θ-alumina, oxygen–aluminum divacancy, charge +1, spin 1, on the Al site with 4 O at a mean 1.77 Å and the O site with 3 Al at a mean 1.83 Å, about C1 symmetry, nucleus: Al with 6 O at 1.85 to 1.99 Å, 1.89 Å from the atom with the most spin, mean of 2 alike | r²SCAN on HSE06 geometries (remark: the isotropic part lacks core polarization) | ²⁷Al Fermi contact coupling A_iso: -12.3 MHz | ²⁷Al anisotropic hyperfine constant b (A∥ = a + 2b): 0.52 MHz